Computed values

| Compound | System | Method | Remark | Segregation energy from a substitutional site in bulk Ru (negative if bound) [eV] |
|---|---|---|---|---|
| Cl atom at the [1-100]-axis symmetric tilt grain boundary on the (11-21) plane of hcp Ru | Ru-site substitution at the loosest site, GB area per solute 0.84 nm² | DFT-r2SCAN | this method missed its lab check | -1.04 |